First-principles data

Task: estimate the r2SCAN+rVV10 result for the band of the rock of CH3 bonded to C (mixed with the C-C stretch of CH3 bonded to C; the 2nd highest in wavenumber of 3 such; one mode per cell) at the reacting site after the step O-H* + SiMe3(OEt) → O-SiMe2(OEt)* + CH4 on (101) surface of α-cristobalite SiO2 with 4.9 Q³ silanols/nm² (cell covering 1.6 square nanometres) (remark: not checked against measurements; the product may have lower forms).
Answer: infrared band strength per cell for out-of-plane polarisation 3.2 km/mol